Q: What does HSEsol give for orthorhombic CuNi$_{2}$Ag$_{3}$Al$_{2}$ (space group Pmm2) (remark: doubtful: it includes the strain energy of another functional's geometry)?
A: The alloy formation enthalpy from the Pmm2 parent compounds Cu$_{3}$Ag$_{3}$Al$_{2}$ and Ni$_{3}$Ag$_{3}$Al$_{2}$ is -13.03 meV per atom.